Computed values

With HSE06, we obtain for the (110) tetragonal IrRh2Pt surface [P4/mmm] (9.6 Å thick film) a work function of 5.44 eV.
With vdW-DF-cx, we obtain for the (110) surface of Sr2InSn [Fm-3m] (5.6 Å film) a work function of 2.93 eV.
With MS-B86bl, we obtain for the (10-10) hexagonal MgScCu2 surface [P6_3/mmc] (7.6 Å thick film) a work function of 3.64 eV.
Calculations on a phosphorus-for-sulfur substitution (next to 2 Hf and 1 Sb) in a sheet of HfSbS4 (1 out of 24) with BEEF-vdW yield a work function of 6.20 eV.